crystal  space group  method  E_f [eV atom⁻¹]
FeCoCsSe3  Ama2  r2SCAN+rVV10  -0.7